DFT results

HSE06 on r2SCAN+rVV10 geometries gives polar orthorhombic (Pca21) HfO2 with La on 6.25% of the cation sites and compensating vacancies on 1.56% of the O sites ((111) film at 0% biaxial strain, one quasi-random Hf30La2O63 cell, lowest unconstrained path found for polarization reversal in 32 formula units) (remark: not checked against measurements; the saddle is unconfirmed) a switching barrier of 29.5 meV per formula unit. r²SCAN gives HfO$_2$ (polar orthorhombic Pca2₁) doped with Mg on 3.12% of the cation sublattice and charge-balanced by vacancies on 1.56% of O sites (ε = +2% (biaxial), (001) film, Hf$_{31}$MgO$_{63}$ SQS supercell, uniform P reversal, spacer and polar layers trading places) (remark: not checked against measurements) a switching barrier of 13.0 meV per formula unit, an energy of the reversed state relative to the start, with the dopants left in place of 10.8 meV per formula unit and a spontaneous polarization (half the charge switched along c) of 40.8 μC/cm². r2SCAN+rVV10 predicts that (Zn, Ge)-codoped w-AlN with Zn on 4.17% and Ge on 4.17% of cation sites (stress-free, single Al$_{44}$Zn$_2$Ge$_2$N$_{48}$ special quasirandom structure, collective polarization reversal through the hexagonal-BN-like intermediate) (remark: not checked against measurements) has a switching barrier of 255.2 meV per formula unit, an energy of the reversed state relative to the start, with the dopants left in place of 1.8 meV per formula unit and a spontaneous polarization (half the charge switched along c) of 135.4 μC/cm². LDA predicts that polar orthorhombic (Pca21) HfO2 with Eu on 12.5% of the cation sites and compensating vacancies on 3.12% of the O sites (stress-free, one quasi-random Hf28Eu4O62 cell, uniform polarization reversal with the polar and spacer layers swapping roles) (remark: not checked against measurements) has a switching barrier of 49.2 meV per formula unit, an energy of the reversed state relative to the start, with the dopants left in place of 48.2 meV per formula unit and a spontaneous polarization (half the charge switched along c) of 42.6 μC/cm². HSE06 on r2SCAN+rVV10 geometries gives (Mg, Zr)-codoped w-GaN with Mg on 8.33% and Zr on 8.33% of cation sites (film orientation (0001), biaxial strain -2%, one Ga$_{40}$Mg$_4$Zr$_4$N$_{48}$ SQS, switching path: uniform, via layered hexagonal) (remark: not checked against measurements) a switching barrier of 537.8 meV per formula unit. r2SCAN+rVV10 predicts that (Mg, Zr)-codoped w-AlN with Mg on 8.33% and Zr on 8.33% of cation sites (film orientation (0001), biaxial strain -2%, one Al$_{40}$Mg$_4$Zr$_4$N$_{48}$ SQS, switching path: uniform, via layered hexagonal) (remark: not checked against measurements) has a switching barrier of 473.9 meV per formula unit, an energy of the reversed state relative to the start, with the dopants left in place of 5.8 meV per formula unit and a spontaneous polarization (half the charge switched along c) of 134.8 μC/cm². r2SCAN+rVV10 predicts that Hf$_{0.5}$Zr$_{0.5}$O$_2$ (polar orthorhombic Pca2₁) doped with Sr on 3.12% of the cation sublattice and charge-balanced by vacancies on 1.56% of O sites ((001) epitaxial film, biaxial strain of +3%, alloy modelled by one Zr$_{16}$Hf$_{15}$SrO$_{63}$ SQS, spatially uniform switching by oxygen transit through the metal planes, via Pbcm) (remark: not checked against measurements) has a switching barrier of 155.8 meV per formula unit, an energy of the reversed state relative to the start, with the dopants left in place of 1.1 meV per formula unit and a spontaneous polarization (half the charge switched along c) of 71.6 μC/cm². LDA predicts that polar orthorhombic (Pca21) HfO2 with Sc on 12.5% of the cation sites and compensating vacancies on 3.12% of the O sites ((111) film at 0% biaxial strain, one quasi-random Hf28Sc4O62 cell, uniform polarization reversal with oxygen crossing the cation planes, through Pbcm) (remark: not checked against measurements) has a switching barrier of 158.5 meV per formula unit, an energy of the reversed state relative to the start, with the dopants left in place of 6.6 meV per formula unit and a spontaneous polarization (half the charge switched along c) of 70.0 μC/cm².